First-principles data

Ni2LaSi2 (space group #139); r2SCAN meta-GGA; density 6.37 g/cm³; energy above competing phases -9 meV/atom; cohesive energy 5.29 eV/atom; states at Fermi level 0.72 per eV per atom